Calculations on the manganese impurity atom on the (100) facet of copper [No. 225] (surface: vicinal (9 -1 1), unreconstructed, step direction: [011], terrace width: 11.4 Å, line density: 1 Mn per 7.6 Å of step, site: step edge, substituting Cu) with r2SCAN+rVV10 on rescaled PBEsol geometries yield a local magnetic moment on Mn of 4.3 μB.